Calculated properties

According to PET-OMat-S+D3(BJ) (machine-learned potential), HfZrTi2Sn2S12 (space group P1) has a bulk modulus of 40 GPa.
According to PET-OMat-S (machine-learned potential), Ti2MnRh2AuAlGa (space group I212121) has a bulk modulus of 173 GPa.